Computed values

GGA-PBEsol run on V2In in I4/mmm, +3% uniaxial strain along [001], other dimensions held finished: calculated energy gap = 0.00 eV